hybrid DFT (HSE06) run on Si3C (space group P-6m2) (remark: doubtful: it includes the strain energy of another functional's geometry) finished: formation energy = 0.45 eV per atom
DFT (r2SCAN) run on AuCuGa2O4 (space group P-6m2) finished: formation energy = -1.42 eV per atom
PET-OMAD-S (machine-learned potential) run on Rh2As2TeSe (space group P21) finished: formation energy = -0.53 eV per atom
mBEEF run on VRb2Cl4Br2 (space group I4/mmm) (remark: doubtful: it includes the strain energy of another functional's geometry) finished: formation energy = -1.72 eV per atom
r²SCAN+rVV10+SOC run on In3AgPt2Y3 (space group P-62m) finished: formation energy = -0.94 eV per atom
DFT (PBEsol) run on AgCo2Ru (space group P3m1) finished: formation energy = 0.31 eV per atom
r²SCAN+SOC run on WNbTa6C4N4 (space group Fmm2) (remark: doubtful: it includes the strain energy of another functional's geometry) finished: formation energy = -0.79 eV per atom
PET-OMat-S (machine-learned potential) run on Nb2HfSb (space group Cmcm) finished: formation energy = -0.27 eV per atom
WC run on Zn3TlInSe6 (space group R3) finished: formation energy = -0.48 eV per atom
hybrid DFT (HSE06) run on SnSc4GeO4 (space group Cmmm) (remark: doubtful: it includes the strain energy of another functional's geometry) finished: formation energy = -2.58 eV per atom
hybrid DFT (HSE06) run on CaRuO3 (calcium ruthenium trioxide) (space group P6322) finished: formation energy = -1.78 eV per atom
OFR2 run on Ir8NbTa3 (space group P1) (remark: doubtful: it includes the strain energy of another functional's geometry) finished: formation energy = -0.60 eV per atom